Computed values

HSE06 hybrid DFT run on Al3YN4 in Cm, monoclinic, W_{Al} defect, ordered-alloy cell, site 2a, N coordination number 4, mean interatomic distance to these N atoms 1.96 Å finished: emission linewidth at 300 K for electron capture by the +3 charge state = 0.64 eV
DLPNO-CCSD(T)/CBS//B3LYP-D4 plus ωB97M-V/SMD solvation run on the aqueous cleavage of the Si-N bond of Si(NH2)3-NHSiH3 (a cluster model of silicon nitride) by acid hydrolysis with H3O⁺, 3 further explicit waters, etchant at 1 mol/L, an alternative to the lowest path found, associative path (remark: this method missed its lab check; ωB97M-V's Si-N barriers are far below those from measured etch rates) finished: largest free energy barrier at 25 °C measured from the reactants or any preceding minimum = 82.0 kJ/mol
transition-state theory on optB88-vdW//r2SCAN+rVV10 (no better than guessing on published processes) run on bare Mo(110) versus amorphous SiO2 with 4.1 OH per nm², initial uptake of MoOF4 after the inhibitor acetylacetone (enol) (100 Pa; a layer with a one-molecule gap in each cell wherever it stays), precursor at 10 Pa (remark: r2SCAN+rVV10 missed its lab check on sticking probabilities; first steps on ideal surfaces, not a film's selectivity; one patch of a glass that a learned potential made; the slab has a lower form; this approach missed its lab check on selectivity; uptake on Mo(110) may be too high) finished: orders of magnitude by which uptake on Mo(110) is faster than on SiO2 at 250 °C = 0.1, orders of magnitude by which uptake on Mo(110) is faster than on SiO2 at 400 °C = 0.8
r2SCAN+rVV10//PBE0-D3(BJ) run on the gas-phase reaction SiCl3CH3 → SiCl2CH3 + Cl (remark: not checked against measurements) finished: ΔHr(T = 298 K) = 457.5 kJ/mol
r2SCAN+rVV10 run on unfunctionalized a-InGaZnO4, reaction BCl3 → BCl2* + Cl* (dissociative adsorption), simulation cell of area 1.16 nm² (remark: not checked against measurements; one patch of a glass that a learned potential made) finished: E_rxn of the product vs. separated reactants = -3.19 eV, reaction energy (from the separated reactants to the product, at the best site found) = -3.31 eV
ωB97X-D3(BJ) run on gaseous La(OH)2, name: dihydroxolanthanum finished: zero-point vibrational energy = 0.663 eV, harmonic wavenumber of the lowest-frequency vibration = 108 cm-1, ω_max (harmonic) = 3979 cm-1
r2SCAN meta-GGA run on amorphous In2O3, O atom (bonded to 3 In at 2.08 to 2.12 Å), defect-free, quenched sample 4 (remark: such values missed their lab check; a learned potential made the glass) finished: nuclear quadrupole coupling constant C_Q of ¹⁷O = 2.49 MHz, quadrupole asymmetry parameter η = 0.53
PBE0-D3(BJ) run on the gas-phase reaction PH2(SH) → PH2 + SH (remark: not checked against measurements) finished: bond dissociation energy at 298 K (as an enthalpy) = 278.5 kJ/mol, ΔS_rxn at 298 K and 1 bar = 141 J/(mol K)